First-principles data

| Compound | System | Theory | Remark | Log10 of the rate of crossing the barrier through the sheet in s⁻¹ (per opening, from the gas at 1 bar, 25 °C) | Log10 of the rate of crossing the barrier through the sheet in s⁻¹ (per opening, from the gas at 1 bar, 400 °C) |
|---|---|---|---|---|---|
| one CO molecule on free-standing monolayer h-BN with a ten-atom hole (two fused rings) whose 8 rim atoms each carry one H | the relaxed defect's two sides differ, and one is called the upper | transition-state theory on rev-vdW-DF2 on r²SCAN+rVV10 geometries | not checked against measurements; rough, by a factor of ten or more; no tunnelling | 3.0 | 4.9 |